DFT results

ordered Hf<sub>0.25</sub>Ti<sub>0.75</sub>Si<sub>2</sub> (C222, orthorhombic), V<sub>Ti</sub>[0] defect (site 2 of 2), supercell size: 36 atoms, reference: pure elements | r2SCAN+SOC (remark: doubtful: it includes the strain energy of another functional's geometry) | formation energy 4.13 eV
ordered W<sub>0.75</sub>Mo<sub>0.25</sub>Se<sub>2</sub> (P-6m2, hexagonal), V<sub>Se</sub>[0] defect (site 3 of 4), supercell size: 36 atoms, reference: pure elements | MACE-MPA-0 (machine-learned potential) (remark: doubtful: it includes the strain energy of another functional's geometry) | formation energy 2.42 eV